Simulation summary

formula  symmetry  case  theory  remark  result
Y-Zn-Al compound YZn$_{2}$Al  Cmcm, #63  -  LDA  -  density of states within about 0.2 eV of the Fermi level 0.324 states/eV per atom
Zr-Sn compound Zr$_{3}$Sn  P6$_{3}$/mmc, #194  -  r2SCAN  -  density of states within about 0.2 eV of the Fermi level 0.808 states/eV per atom
Ti-Ru-Al compound Ti$_{4}$Ru$_{5}$Al  P4/mmm, #123  uniaxial strain ∥ [100]: +2.4%  r2SCAN+rVV10  -  density of states within about 0.2 eV of the Fermi level 0.234 states/eV per atom
Ag-Cu compound AgCu$_{8}$  P-31m, #162  uniaxial strain ∥ [1-100]: +1%  PBEsol  doubtful: the k-mesh, or the interpolation on it, may be too coarse  density of states within about 0.2 eV of the Fermi level 0.267 states/eV per atom
Pd-Sn compound PdSn$_{3}$  Pmmn, #59  -  TASK  doubtful: the k-mesh, or the interpolation on it, may be too coarse  density of states within about 0.2 eV of the Fermi level 0.410 states/eV per atom
zirconium tantalum carbide (ZrTa$_{2}$C)  Cmmm, #65  -  PBEsol  -  density of states within about 0.2 eV of the Fermi level 0.492 states/eV per atom; mean Fermi velocity 3.691 10⁵ m/s
strontium platinum aluminum germanide (SrPt$_{2}$AlGe)  P4/nmm, #129  -  PBEsol  -  density of states within about 0.2 eV of the Fermi level 0.618 states/eV per atom
Sc2HfN3  P-3m1  -  WC  -  density of states within about 0.2 eV of the Fermi level 0.182 states/eV per atom
HfMnSe4  C2/m  -  PBEsol  -  density of states within about 0.2 eV of the Fermi level 0.251 states/eV per atom; spin polarisation near the Fermi level 56.43 %; largest spin moment on one atom 3.406 μB
scandium iron aluminum oxide (ScFe$_{2}$AlO$_{6}$)  P4/mmm, #123  -  PBEsol  -  density of states within about 0.2 eV of the Fermi level 0.472 states/eV per atom; spin polarisation near the Fermi level -36.60 %; largest spin moment on one atom 2.184 μB
hafnium tin oxide (Hf$_{2}$SnO)  Fdd2, #43  P = 6 GPa  HSE06  -  density of states within about 0.2 eV of the Fermi level 0.172 states/eV per atom
Fe-Mn-Ni compound FeMn$_{2}$Ni  P2/m, #10  fixed FePd$_{2}$Ni cell  SCAN+rVV10  -  density of states within about 0.2 eV of the Fermi level 0.844 states/eV per atom; mean Fermi velocity 2.973 10⁵ m/s; spin polarisation near the Fermi level -60.57 %; largest spin moment on one atom 3.660 μB
tantalum germanide (TaGe$_{2}$)  P4/nmm, #129  -  r2SCAN  -  density of states within about 0.2 eV of the Fermi level 0.351 states/eV per atom; shear modulus (Hill average) 108.4 GPa; Young's modulus (Hill average) 264.1 GPa; energy relative to the P6222 structure 65.46 meV/atom; Poisson's ratio (Hill average) 0.219; longitudinal speed of sound in a polycrystal 5.308 km/s
TaSiSe2  P63/mmc  -  r2SCAN  -  density of states within about 0.2 eV of the Fermi level 0.345 states/eV per atom; shear modulus (Hill average) 36.96 GPa; Young's modulus (Hill average) 94.38 GPa; elastic constant C11 143.0 GPa; elastic constant C12 37.46 GPa; elastic constant C13 20.69 GPa
Ir-Co compound Ir$_{3}$Co$_{2}$  Cmmm, #65  -  HSE06  -  density of states within about 0.2 eV of the Fermi level 0.544 states/eV per atom; spin polarisation near the Fermi level -5.67 %; largest spin moment on one atom 2.353 μB
silver tin antimonide (AgSnSb)  P3m1, #156  under biaxial strain of +1% in the (0001) plane  vdW-DF2  -  density of states within about 0.2 eV of the Fermi level 0.546 states/eV per atom; mean Fermi velocity 6.800 10⁵ m/s; energy relative to the unstrained cell 0.365 meV/atom; mean in-plane stress, positive in tension 0.292 GPa
Mo-Fe compound Mo$_{3}$Fe  Pm-3n, #223  -  PBEsol  -  density of states within about 0.2 eV of the Fermi level 0.886 states/eV per atom; shear modulus (Hill average) 122.0 GPa; Young's modulus (Hill average) 316.6 GPa; elastic constant C11 506.8 GPa; elastic constant C12 136.7 GPa; elastic constant C44 91.78 GPa
Ti-Ta-Sn compound Ti$_{3}$TaSn$_{2}$  P-3m1, #164  -  WC  -  density of states within about 0.2 eV of the Fermi level 0.771 states/eV per atom
beryllium mercury copper sulfide (BeHgCuS$_{3}$)  Imm2, #44  -  BEEF-vdW  -  density of states within about 0.2 eV of the Fermi level 0.393 states/eV per atom
Pd-Cu-In compound Pd$_{2}$CuIn  P4/mmm, #123  -  r2SCAN  -  density of states within about 0.2 eV of the Fermi level 0.207 states/eV per atom; mean Fermi velocity 6.292 10⁵ m/s
Ni-Co-Cu-Al compound NiCo$_{2}$Cu$_{2}$Al  Imm2, #44  fixed IrCo$_{2}$Cu$_{2}$Al cell  HSEsol  -  density of states within about 0.2 eV of the Fermi level 0.347 states/eV per atom; spin polarisation near the Fermi level -17.14 %; largest spin moment on one atom 2.214 μB
Zr3TiC2Sn2  P3m1  -  WC  -  density of states within about 0.2 eV of the Fermi level 0.424 states/eV per atom
indium niobium sulfide (InNbS$_{3}$)  P2$_{1}$/m, #11  under biaxial strain of +1% in the (100) plane  r2SCAN-L  -  density of states within about 0.2 eV of the Fermi level 0.211 states/eV per atom
hafnium tantalum selenide (Hf$_{2}$TaSe$_{6}$)  R-3, #148  -  r2SCAN+D3(BJ)  -  density of states within about 0.2 eV of the Fermi level 0.403 states/eV per atom